SOGGA gives a N<sub>i</sub><sup>×</sup> center in Ag<sub>2</sub>Cu<sub>7</sub> (C2/m, monoclinic) (27 atoms/cell) a density of states within about 0.4 eV of the Fermi level of 0.296 states/eV per atom.

WC gives Ca<sub>2</sub>LaIn<sub>9</sub> (P4/mmm, tetragonal) a density of states within about 0.4 eV of the Fermi level of 0.506 states/eV per atom.

HSE06 gives Be substituting for Ir in IrSn (P-3m1) (1 in 18) a density of states within about 0.4 eV of the Fermi level of 0.319 states/eV per atom.

r²SCAN predicts that a Pb<sub>Sn</sub> center in Ag<sub>7</sub>Sn (Fm-3m, cubic) (1/4 substitution) (remark: doubtful) has a density of states within about 0.4 eV of the Fermi level of 0.286 states/eV per atom.

PBEsol predicts that a Vac<sub>Cu</sub><sup>×</sup> center in Y<sub>3</sub>CuAl<sub>3</sub> (P-1, triclinic) (28 atoms/cell) has a density of states within about 0.4 eV of the Fermi level of 0.936 states/eV per atom.

LDA predicts that V<sub>2</sub>AgGa (P2<sub>1</sub>/m, monoclinic) has a density of states within about 0.4 eV of the Fermi level of 0.774 states/eV per atom.

r2SCAN+SOC predicts that ordered Sc<sub>3</sub>In<sub>0.5</sub>Ga<sub>0.5</sub> (P4/mmm, tetragonal) (remark: doubtful: the average over energy may be far from the value at the Fermi level itself, and can even change the other way) has a density of states within about 0.4 eV of the Fermi level of 1.361 states/eV per atom.

OFR2 predicts that TiW (Pmmn) has a density of states within about 0.4 eV of the Fermi level of 1.194 states/eV per atom.

PBEsol gives Cd<sub>4</sub>La<sub>3</sub>GdPd<sub>8</sub> (R-3m, rhombohedral) a density of states within about 0.4 eV of the Fermi level of 0.532 states/eV per atom, a spin polarisation near the Fermi level of -8.77 % and a largest spin moment on one atom of 6.816 μB.

optB88-vdW gives a Vac<sub>Al</sub><sup>×</sup> center (site 1 of 5) in ordered In<sub>0.5</sub>Al<sub>2.5</sub>N<sub>2</sub>P (Cm, monoclinic) (36 atoms/cell) a density of states within about 0.4 eV of the Fermi level of 0.058 states/eV per atom.

r²SCAN gives a Vac<sub>Ni</sub><sup>×</sup> center (site 3 of 3) in Ca<sub>4</sub>Ni<sub>3</sub>Bi<sub>8</sub> (P-4m2, tetragonal) (30 atoms/cell) a density of states within about 0.4 eV of the Fermi level of 0.585 states/eV per atom.

PBEsol gives anti-ThCr2Si2-type Gd<sub>2</sub>BiO<sub>2</sub> a density of states within about 0.4 eV of the Fermi level of 0.148 states/eV per atom, a spin polarisation near the Fermi level of -15.48 % and a largest spin moment on one atom of 6.748 μB.

r²SCAN predicts that a Vac<sub>Te</sub><sup>×</sup> center (site 2 of 2) in SrPdTe (P-6m2, hexagonal) (36 atoms/cell) has a density of states within about 0.4 eV of the Fermi level of 0.099 states/eV per atom.

MS0 gives Ca3Pd2Au7 (C2/m) a density of states within about 0.4 eV of the Fermi level of 0.355 states/eV per atom.

HSE06 gives YZr<sub>2</sub>Ni<sub>9</sub> (R-3m, rhombohedral) a density of states within about 0.4 eV of the Fermi level of 0.592 states/eV per atom.

SOGGA gives TiSn<sub>2</sub>TaS<sub>8</sub> (P2/m, monoclinic) (remark: doubtful) a density of states within about 0.4 eV of the Fermi level of 0.275 states/eV per atom.

mBEEF gives an In<sub>Mg</sub> center in MgRh<sub>2</sub>Si (P4/mmm, tetragonal) (1/8 substitution) a density of states within about 0.4 eV of the Fermi level of 0.294 states/eV per atom.

optB88-vdW predicts that a neutral Sc-on-Ba antisite (site 1 of 2) in Ba3Sc2BiO9 (P-3m1) (30-atom cell) has a density of states within about 0.4 eV of the Fermi level of 0.475 states/eV per atom.

PBEsol predicts that V<sub>2</sub>GaSi<sub>3</sub> (Fdd2, orthorhombic) has a density of states within about 0.4 eV of the Fermi level of 0.454 states/eV per atom.

PBEsol predicts that a Zr<sub>Hf</sub> center in HfAsP (P4/nmm, tetragonal) (1/8 substitution) has a density of states within about 0.4 eV of the Fermi level of 0.326 states/eV per atom.

r²SCAN predicts that a Vac<sub>N</sub><sup>×</sup> center (site 2 of 3) in ZrNb<sub>2</sub>N<sub>3</sub> (P-6m2, hexagonal) (48 atoms/cell) has a density of states within about 0.4 eV of the Fermi level of 0.357 states/eV per atom.

PBEsol predicts that Hf<sub>2</sub>CoAl<sub>8</sub> (Cmmm, orthorhombic) has a density of states within about 0.4 eV of the Fermi level of 0.374 states/eV per atom.

r2SCAN+SOC gives a Mg<sub>Pd</sub><sup>×</sup> center (site 3 of 4) in Mg<sub>2</sub>Pd<sub>9</sub>In (P4/mmm, tetragonal) (24 atoms/cell) a density of states within about 0.4 eV of the Fermi level of 0.679 states/eV per atom.

r2SCAN+rVV10 gives Bi substituting for As in YZrAs (P4/nmm) (1 in 8) a density of states within about 0.4 eV of the Fermi level of 0.721 states/eV per atom.